First-principles data

nickel monosilicide (NiSi) (space group No. 59), +2.25% [001]/[010] shear strain by SCAN (remark: doubtful: the cell isn't fully relaxed) -> near-Fermi-level density of states (DOS, window half-width ≈ 0.2 eV) 0.255 states/eV per atom, mean Fermi velocity ⟨vF⟩ 6.097 10⁵ m/s, strain energy 2.269 meV per atom, shear stress τ 2.892 GPa
Pt5Pd (space group Cmmm), +3% shear strain between [001] and [100] by DFT-LDA -> near-Fermi-level density of states (DOS, window half-width ≈ 0.2 eV) 1.798 states/eV per atom
CrAu2 (space group No. 194) by DFT (PBEsol) (remark: not the ground state) -> near-Fermi-level density of states (DOS, window half-width ≈ 0.2 eV) 0.939 states/eV per atom, spin polarisation near the Fermi level 12.72 %, largest local magnetic moment (spin contribution) 3.383 μB
ordered YFe2Si1.5Ge0.5 (space group No. 38), under biaxial strain of +1.2% in the (001) plane by r2SCAN meta-GGA -> near-Fermi-level density of states (DOS, window half-width ≈ 0.2 eV) 0.737 states/eV per atom, strain energy 3.754 meV per atom, avg. in-plane stress (+ = tension) 3.397 GPa
MnCo2 (space group No. 227) by r2SCAN+rVV10 -> near-Fermi-level density of states (DOS, window half-width ≈ 0.2 eV) 0.817 states/eV per atom, spin polarisation near the Fermi level -64.93 %, largest local magnetic moment (spin contribution) 3.797 μB
fluorite-type AuIn2 by DFT (PBEsol) -> near-Fermi-level density of states (DOS, window half-width ≈ 0.2 eV) 0.343 states/eV per atom, mean Fermi velocity ⟨vF⟩ 11.60 10⁵ m/s, intraband plasma frequency ωp (isotropic average) 7.382 eV, bulk resistivity × MFP, directional mean 11.17 10⁻¹⁶ Ω m²
RbMoTeO6 (space group No. 149), ε_[0001] = -0.5%, uniaxial by WC -> near-Fermi-level density of states (DOS, window half-width ≈ 0.2 eV) 0.208 states/eV per atom
BaCu2 (space group No. 191) by DFT-LDA -> near-Fermi-level density of states (DOS, window half-width ≈ 0.2 eV) 0.431 states/eV per atom, mean Fermi velocity ⟨vF⟩ 5.554 10⁵ m/s, GH 24.54 GPa, VRH Young's modulus 63.79 GPa, elastic constant C11 89.66 GPa, elastic constant C12 41.59 GPa
ordered Ge0.375Sn0.625 (space group No. 215) by MN15-L -> near-Fermi-level density of states (DOS, window half-width ≈ 0.2 eV) 0.021 states/eV per atom
HfPtCuIn (space group No. 216) by HISS -> near-Fermi-level density of states (DOS, window half-width ≈ 0.2 eV) 0.216 states/eV per atom, mean Fermi velocity ⟨vF⟩ 5.546 10⁵ m/s
Mg3ScAg4 (space group No. 123) by DFT (PBEsol) -> near-Fermi-level density of states (DOS, window half-width ≈ 0.2 eV) 0.471 states/eV per atom
Pt2CuGa (space group P4/mmm), on the lattice of Pt2CuAl by HSE06 hybrid DFT -> near-Fermi-level density of states (DOS, window half-width ≈ 0.2 eV) 0.169 states/eV per atom, mean Fermi velocity ⟨vF⟩ 7.714 10⁵ m/s